First-principles data

Crystal; Space group; Case; Functional; Remark; Result; measured
HfSiO4; I4_1/amd; phosphorus incorporated on the silicon sublattice, net spin 1 μB at charge -4 and 0 μB at charge -5; HISS; "it has rearranged away from the named sites; one charge is never the lowest (negative U); an unsure charge correction; this method missed its lab check"; "transition level above valence band (-4/-5) 7.31 eV; transition level below conduction band (-4/-5) 0.90 eV"; -
rutile SnO2; P4_2/mnm; interstitial nitrogen atom; G0W0 from r2SCAN + r2SCAN relaxation energies; "a lower state may be missing; an unsure finite-size correction; the host's gap may be too narrow; not converged with the cell's size; not checked against measurements"; transition level above valence band (+3/+2) 1.15 eV; -
cubic Y2O3; Ia-3; interstitial chlorine atom; r2SCAN with HSE06 band edges + a polaron self-interaction correction; "a lower state may be missing; the guest may have taken a host atom's site; a charge may not be stable; the host's gap may be too narrow; the carriers probably lie mostly on the host's atoms"; "transition level above valence band (0/-1) 1.68 eV; transition level below conduction band (0/-1) 3.97 eV"; -
ZnO (zinc oxide); -; zinc vacancy, in its lowest form at each charge; HSE06; not checked against measurements; "transition level above valence band (-1/-2) 1.14 eV; pressure coefficient of the transition level's height above the valence band (-1/-2) -4 meV/GPa; pressure coefficient of the transition level's depth below the conduction band (-1/-2) 21 meV/GPa"; -
Si; -; interstitial scandium atom, net spin 2 μB at charge +1 and 3 μB at charge 0; HSE06; the spin is unsure; "transition level above valence band (+1/0) 0.93 eV; transition level below conduction band (+1/0) 0.21 eV"; Si (Fd-3m): defect level below the conduction band = 0.21 eV (for Sc, donor, interstitial, DLTS)
yttrium aluminum garnet (Al5Y3O12); -; interstitial molybdenum atom; G0W0 from r2SCAN + r2SCAN relaxation energies; "a lower state may be missing; less sure for a partly filled d or f shell; the host's gap may be too narrow; not converged with the cell's size; not checked against measurements"; transition level above valence band (+1/0) 5.62 eV; -
intralayer W interstitial in freestanding monolayer 2H-WS2 under 2% biaxial compressive strain; -; -; rev-vdW-DF2; "the same atoms are lower as another defect; such values missed their lab check"; "transition level above valence band (+1/0) 0.04 eV; transition level below conduction band (+1/0) 1.83 eV; transition level relative to the vacuum level (+1/0) -5.80 eV; transition level above valence band (0/-1) 2.13 eV; transition level below conduction band (0/-1) -0.25 eV; transition level relative to the vacuum level (0/-1) -3.72 eV"; -
GaSb (gallium antimonide); -; zirconium incorporated on the gallium sublattice; r2SCAN+rVV10 with HSE06 band edges; "an unsure finite-size correction; spin-orbit coupling matters here, and is left out; less sure for a partly filled d or f shell; this method missed its lab check"; "transition level above valence band (+1/0) 0.39 eV; transition level below conduction band (+1/0) 0.49 eV; transition level above valence band (0/-1) 0.71 eV; transition level below conduction band (0/-1) 0.17 eV"; -
interstitial Cu inside the layer of free-standing monolayer InSe; -; -; r2SCAN+rVV10+SOC; "depends on the cell's size; the same atoms are lower as another defect; such values missed their lab check"; "transition level above valence band (0/-1) 1.88 eV; transition level below conduction band (0/-1) 0.17 eV; transition level relative to the vacuum level (0/-1) -4.36 eV"; -
zinc-blende GeSi; -; cobalt incorporated on the silicon sublattice; DD-RSH-CAM; "may be too deep; less sure for a partly filled d or f shell; a charge may not be stable; this method missed its lab check"; "transition level above valence band (-1/-2) 0.73 eV; transition level below conduction band (-1/-2) 0.27 eV"; -
Au_Mo point defect in suspended monolayer 2H-MoS2; -; -; rev-vdW-DF2; such values missed their lab check; "transition level above valence band (+2/+1) -0.53 eV; transition level below conduction band (+2/+1) 2.25 eV; transition level relative to the vacuum level (+2/+1) -6.69 eV; transition level above valence band (+1/0) 0.29 eV; transition level below conduction band (+1/0) 1.44 eV; transition level relative to the vacuum level (+1/0) -5.87 eV"; -
B-Ta2O5; -; gallium incorporated on the tantalum sublattice; r2SCAN with HSE06 band edges; "the host's gap is unsure; the carriers probably lie mostly on the host's atoms"; "transition level above valence band (0/-1) 0.85 eV; transition level below conduction band (0/-1) 3.89 eV; transition level above valence band (-1/-2) 1.23 eV; transition level below conduction band (-1/-2) 3.51 eV"; -
F on Se's site in free-standing monolayer PdSe2 (pentagonal); -; -; rev-vdW-DF2; such values missed their lab check; "transition level above valence band (+1/0) -0.38 eV; transition level below conduction band (+1/0) 1.77 eV; transition level relative to the vacuum level (+1/0) -5.98 eV; transition level above valence band (0/-1) 1.12 eV; transition level below conduction band (0/-1) 0.27 eV; transition level relative to the vacuum level (0/-1) -4.47 eV"; -
GaN (gallium nitride); -; pair made of tin incorporated on the gallium sublattice and a nitrogen vacancy, net spin 1 μB at charge +1 and 0 μB at charge 0; HSE06; -; "transition level above valence band (+1/0) 2.57 eV; transition level below conduction band (+1/0) 0.64 eV"; -
N occupying the oxygen site in a-InGaZnO4; -; at an O site originally bonded to Ga at 1.92 Å, Zn at 1.94 Å, Zn at 1.99 Å, Zn at 2.06 Å; r2SCAN; "a learned potential made the glass; not checked against measurements, and a related check on crystals missed; one site in one model"; transition level above valence band (+1/-1) 0.34 eV; -
C on Se's site in free-standing monolayer SnSe (puckered); -; -; dielectric-dependent range-separated hybrid r2SCAN; "depends on the cell's size; one charge is never the lowest in HSE06 (negative U); an unsure charge correction; such values missed their lab check"; "transition level above valence band (+2/+1) 0.36 eV; transition level below conduction band (+2/+1) 1.84 eV; transition level relative to the vacuum level (+2/+1) -4.73 eV"; -